DFT results

alpha-quartz SiO₂, S(O)–N(O), net charge +1 e by DFT (r2SCAN) => Bader charge of one O atom 3.1 Å from the defect center -1.61 e, Bader charge of one Si atom 3.4 Å from the defect center 3.09 e, Bader charge of one O atom 3.5 Å from the defect center -1.61 e, Bader charge of one O atom 3.6 Å from the defect center -1.62 e, average net Bader charge of 2 oxygen atoms at a distance of 3.9 Å from the defect centre -1.61 e, Bader charge of one O atom 4.1 Å from the defect center -1.61 e